Simulation summary

crystal & symmetry & system & theory & remark & result \\
\hline
O on S's site in free-standing monolayer MoSSe (Janus 2H) & - & - & HSE06 & not checked against measurements & formation energy of the neutral defect, referenced to O$_{2}$ gas and α-S -0.79 eV \\
CH$_{4}$(ads) → CH$_{3}$(ads) + H(ads) on Si-terminated NbSi$_{2}$(10$\bar{1}$2) & - & - & RPBE//rev-vdW-DF2 & the surface itself rearranges & activation energy from the adsorbed reactant 1.38 eV; apparent activation barrier, referenced to the gas-phase reactant 1.44 eV \\
pristine (110) facet of Mo & - & ordered monolayer of the alkyne C14H26 (R-C≡CH → RCC* + ½ H2, R = dodecyl), grafting density 4.09 molecules/nm², 2 per simulation cell & r²SCAN+rVV10 on rev-vdW-DF2 geometries & this kind of calculation missed its lab check; such changes were mostly too negative & work function change upon coating -0.88 eV \\
one Fe atom on free-standing pristine monolayer 1H-MoS2 & - & where it lands & r²SCAN+rVV10 & this method missed its lab check & perpendicular distance from the mid-plane of the sheet 2.50 Å \\
beta-ZrF$_{4}$ (100) & - & reaction Zr(NMe2)* + F* + HNMe2(g) → Zr(NMe2)2* + HF(g) at a top Zr atom (originally bonded to 6 F), 1.54 nm^2 surface supercell & rev-vdW-DF2//r²SCAN+rVV10 & not checked against measurements; a state may be metastable & reaction energy of the ligand's uptake 1.10 eV \\
a free-standing (100) film of 6 cation layers cut from polar orthorhombic (Pca21) Hf0.5Zr0.5O2 & - & polar axis c, Hf and Zr in alternate planes, at +1.5% biaxial strain, bare & r²SCAN+rVV10 & not checked against measurements; it may have no barrier to the lower form; only metastable & mean M–(μ_2-O) bond distance on the face with negative bound charge 2.03 Å; ⟨q$_{Bader}$⟩ of O bound to 2 cations at the P− face -1.27 e; mean M–(μ_3-O) bond distance on the face with negative bound charge 2.10 Å; ⟨q$_{Bader}$⟩ of O bound to 3 cations at the P− face -1.31 e; mean M–(μ_4-O) bond distance on the face with negative bound charge 2.25 Å; ⟨q$_{Bader}$⟩ of O bound to 4 cations at the P− face -1.35 e \\
surface step CCHCHCCCHO* + O* → CCHCHCCCO* + OH* on the (211) face of rhodium & - & - & r²SCAN+rVV10//rev-vdW-DF2 & not checked against measurements; the slab's lower magnetic state isn't used & reaction energy for separately adsorbed reactants and products -0.21 eV \\
CH$_{3}$O overlayer on the Si-terminated (011) face of PtSi (b < a < c axis setting) & - & cell cross-section 1.58 nm^2 & rev-vdW-DF2 & the surface itself rearranges & work function for an areal density of 5.7 adsorbates per nm² 3.97 eV; mean net charge per adsorbate from Bader analysis, coverage 5.7 per nm² -0.80 e; work function for an areal density of 6.3 adsorbates per nm² 3.85 eV; mean net charge per adsorbate from Bader analysis, coverage 6.3 per nm² -0.80 e \\
solid Ga2(OtBu)2(Me)2Cl2 & - & P21/c molecular crystal with 2 formula units in the primitive unit cell & rev-vdW-DF2 & - & average gallium–chlorine bond length 2.217 Å; average gallium–oxygen bond length 1.937 Å; average gallium–carbon bond length 1.946 Å; shortest intermolecular chlorine–hydrogen contact distance 2.73 Å; shortest nonbonded H...H distance between molecules 2.39 Å; shortest intermolecular carbon–hydrogen contact distance 3.02 Å \\
indium gallium oxide (amorphous, 3 In per 1 Ga) & - & O atom (bonded to 2 In and 1 Ga; 2.77 Å from the defect) at interstitial H (charge -1; as H on metal; nearest metals In at 1.9 Å, In at 2.0 Å, In at 3.2 Å, In at 3.4 Å and In at 3.5 Å) & r²SCAN & not checked against measurements; a learned potential made the glass; usually not the lowest form at this charge; without the cell's charged background, about 0.2 eV higher per unit of positive charge; with the core hole its sign may differ & O 1s binding energy shift in the initial-state approximation, relative to the O mean in the pristine film 0.04 eV; initial-state O 1s core-level binding energy shift relative to the same atom in the defect-free structure -0.37 eV \\
ordered Sc$_{0.125}$Al$_{0.875}$N & Cm & La$_{\mathrm{Sc}}$ center, atomically ordered alloy & DD-RSH-CAM & - & nearest-neighbour La–N distance, charge state +2 2.20 Å; lanthanum displacement from the lattice site in the +2 charge state 0.16 Å; nearest-neighbour La–N distance, charge state +1 2.22 Å; lanthanum displacement from the lattice site in the +1 charge state 0.17 Å \\
quartz (silicon(IV) oxide) & P3$_{2}$21 & B$_{\mathrm{i}}$ center, charge +2, spin 1/2, about C1 symmetry, nucleus: O with 2 Si at 1.59 to 1.63 Å, 2.67 Å from the atom with the most spin & PBEsol on HSE06 geometries & this charge is never the stable one & isotropic ¹⁷O hyperfine constant A$_{iso}$ -28.6 MHz; electron–nuclear dipolar coupling constant T for ¹⁷O (A∥ = A$_{iso}$ + 2T) -8.36 MHz; nuclear quadrupole coupling constant of ¹⁷O -4.98 MHz; net spin within the atom's Voronoi cell 0.064 electrons \\
amorphous In-Ga-Zn oxide (In:Ga:Zn = 5:1:6) & - & O atom (bonded to 1 In and 3 Zn; 3.33 Å from the defect) at an O vacancy (charge 0; the missing O was bonded to 2 In, 1 Ga and 1 Zn; nearest metals Ga at 1.6 Å, In at 1.8 Å, Zn at 2.3 Å, In at 2.7 Å and In at 3.5 Å) & HSE06 on r²SCAN geometries & such values missed their lab check; a learned potential made the glass & C_Q (e²qQ/h) of ¹⁷O 2.41 MHz \\
diamond cubic elemental silicon & - & Pt$_{\mathrm{Si}}$-Al$_{\mathrm{Si}}$ pair, charge 0, spin 1/2, about C1 symmetry, nucleus: Si with 4 Si at 2.34 to 2.35 Å, 6.12 Å from the atom with the most spin, mean of 2 alike & PBEsol on HSE06 geometries & the isotropic part lacks core polarization & ²⁹Si isotropic hyperfine coupling constant -19.6 MHz; anisotropic ²⁹Si hyperfine constant b (A∥ = a + 2b) -4.15 MHz \\
CH$_{3}$C(CH$_{2}$)CH$_{3}$* → CH$_{3}$C(CH)CH$_{3}$* + H* on the Si-terminated (10$\bar{1}$1) surface of hexagonal MoSi$_{2}$ & - & - & rev-vdW-DF2 & not checked against measurements & reaction energy for separately adsorbed reactants and products 0.21 eV \\
oxygen vacancy in free-standing single-layer BiOCl & - & - & HSE06 & such values missed their lab check & (0/+2) defect level above the top of the valence band 2.46 eV; (0/+2) defect level below the bottom of the conduction band 1.31 eV; absolute (+2/0) transition level (vacuum level = 0) -5.72 eV; (−2/0) defect level above the top of the valence band 3.55 eV; (−2/0) defect level below the bottom of the conduction band 0.22 eV; absolute (0/-2) transition level (vacuum level = 0) -4.63 eV \\
amorphous InGaZnO4 & - & In atom (bonded to 6 O; 3.37 Å from the defect) at an O vacancy (charge +2; the missing O was bonded to 1 In, 1 Ga and 1 Zn; nearest metals In at 2.1 Å, Ga at 2.3 Å, Zn at 2.4 Å, In at 3.0 Å and In at 3.4 Å) & HSE06 on r²SCAN geometries & such values missed their lab check, which had only other elements; a learned potential made the glass & ¹¹⁵In nuclear quadrupole coupling constant (C_Q) -219 MHz \\
tetragonal ZrO$_{2}$:Mg,Ta (P42/nmc, 3.12% Mg and 6.25% Ta relative to all cations) & - & fully relaxed Zr$_{29}$Ta$_{2}$MgO$_{64}$ supercell, one special quasi-random structure & PBEsol & not checked against measurements & shortest pseudocubic lattice parameter 5.059 Å; intermediate axis length of the pseudocubic unit cell 5.060 Å; longest pseudocubic lattice constant 5.179 Å \\
gas-phase reaction Al(C2H5)2Cl → Al(C2H5)(CH2)Cl + CH3 & - & - & RPBE//PBE0-D3(BJ) & not checked against measurements & ΔH$_{rxn}$ at 298 K 310.4 kJ mol⁻¹ \\
strained H:Si(001)-2×1 (ε$_{∥}$ = −1.5%) & - & neutral Sb atom on Si's site, slab area 2.29 nm² per cell & r²SCAN+rVV10 & a state is metallic, and so sensitive to the k-mesh & Hirshfeld charge of the Sb atom (in the ninth atomic layer) 0.15 e \\
Cl substituting for Ni at the metastable form of the coincidence interface of Si-terminated NiSi2(111) with O-terminated α-quartz SiO2(0001) & - & one solute atom per 0.88 nm², matched at 7:4 surface cells, rotated by 19.1°, SiO2 strained by 2.4% and 2.4% & r²SCAN & not checked against measurements; an idealized interface, with no sites tried inside the SiO2; the partner has distorted; the clean interface may be only metastable; a lower, rearranged form isn't counted; the solute relaxes over 1 Å off that site & E$_{seg}$,min (from a substitutional site in bulk NiSi$_{2}$, negative if bound) -5.67 eV \\
clean (110) surface of tungsten & - & inhibitor layer of diethyl disulfide (bound by Et2S2 → 2 C2H5S*), A = 1.48 nm², θ = 0.7 molecules nm⁻² & r²SCAN+rVV10 & - & work function (WF) 3.81 eV \\
the aqueous half-reaction [SnCl(OH)4(H2O)]⁻ + 2 H⁺ + 2 e⁻ ⇌ [SnCl(OH)2]⁻ + 3 H2O & - & - & ωB97M-V/SMD//B3LYP-D4 with 12 explicit outer waters plus a DLPNO-CCSD(T) correction found without them & the method's mean absolute error on like measurements is 0.09 V & standard reduction potential vs. SHE 0.07 V \\
rs-AlN with 18.8% Ge and 6.25% charge-compensating vacancies on the cation sites & - & fully relaxed Al$_{36}$Ge$_{9}$N$_{48}$ supercell, one special quasi-random structure & r²SCAN+rVV10 & the same calculation in HSE06 missed its lab check & theoretical electronic band gap (counting any defect levels) 3.04 eV \\
ligand redistribution SiH$_{2}$Cl$_{2}$(g) + Al(CH$_{3}$)$_{3}$(g) → SiHCl$_{2}$CH$_{3}$(g) + AlH(CH$_{3}$)$_{2}$(g) & - & - & r²SCAN-D4//ωB97X-D3(BJ) & not checked against measurements & Δ‡H at 298 K (singlet PES, referenced to separated reactants) 49.0 kJ mol⁻¹ \\
gas-phase dissociation iPrCpH⁺ → C5H5 (SMILES [C]1=CC=CC1) + iPr⁺ & - & parent molecule: 1-isopropylcyclopentadiene & ωB97M-V//ωB97X-D3(BJ) & not checked against measurements & dissociation energy at 0 K 3.95 eV \\
gaseous Fe(iPr-amd) & - & name: (N,N'-diisopropylacetamidinato)iron & B2GP-PLYP-D3(BJ)//ωB97X-D3(BJ) & not checked against measurements & first VDE of the corresponding monoanion 0.34 eV \\
H$_{3}$PO$_{3}$ → PO(OH)$_{2}$ + H (gas phase) & - & parent molecule: phosphonic acid & B2GP-PLYP-D3(BJ)//ωB97X-D3(BJ) & not checked against measurements & bond dissociation energy at 0 K 3.86 eV \\
iPr-dad adsorbed on Ni/Si-terminated NiSi(111) & - & iPr-dad: 1,4-diisopropyl-1,4-diazabutadiene & detailed balance with unit sticking on rev-vdW-DF2 & this method missed its lab check on binding energies; the surface itself rearranges & log10(k$_{des}$/s⁻¹) at 200 °C -15.9; log10(k$_{des}$/s⁻¹) at 300 °C -9.5; log10(k$_{des}$/s⁻¹) at 400 °C -5.1 \\
Zr$_{3}$O & R32 & geometry optimized at the r²SCAN level & HSE06 & - & ρ₀λ product along a (constant mean free path approximation) 64.1 ×10⁻¹⁶ Ω m²; c-axis ρ₀λ figure of merit in the constant-mean-free-path approximation 30.2 ×10⁻¹⁶ Ω m²; resistivity scaling figure of merit ρλ (constant-λ approximation, from orientation-averaged σ) 46.7 ×10⁻¹⁶ Ω m² \\
pristine copper (100) substrate & - & Mo atom (in ClMoO2; bonded to 2 O and Cl, and to Cu of the surface) of reacted MoO2Cl2 (split into ClMoO2 (on Cu) and Cl (on Cu)), adsorption density 0.99 nm⁻² & RPBE ΔSCF on r²SCAN+rVV10 geometries & not checked against measurements; other products may be lower; less sure for a transition metal in a compound & Mo 3d5/2 core-level shift relative to Mo bonded to 2 O and 2 Cl in gas-phase MoO$_{2}$Cl$_{2}$ after adding the work function of the adsorbate-free surface -5.58 eV \\
adsorbed iridium cluster of 3 atoms on clean MgO(100) & - & no reaction with the surface & rev-vdW-DF2 & the same calculation in r2SCAN+rVV10 missed its lab check & energy of the heaped or upright form less the flat-lying form -0.52 eV \\